With PBE+D4, we obtain for NaCuAlS3 in Imm2 (remark: doubtful; without LO-TO splitting) a highest zone-center phonon frequency of 408 cm-1.